{"formula": "Ba2Sb4Ti3", "sg": "Ibam", "xc": "r2SCAN", "enthalpy of formation [eV/atom]": -0.8}
{"formula": "Nb4Si", "sg": "P42/mmc", "xc": "r2SCAN", "magnetic moment per atom [μ_B/atom]": 0.0}
{"formula": "(3 1 1) spinel MgSc2Se4 surface", "xc": "r2SCAN+rVV10", "surface formation energy [J m-2]": 0.8}
{"formula": "Lu3O4", "sg": "C2/c", "xc": "r2SCAN", "mass per unit volume [g/cm³]": 9.58, "E_hull (compound itself excluded from the hull) [meV per atom]": 95, "crystal binding energy relative to isolated atoms [eV/atom]": 7.06}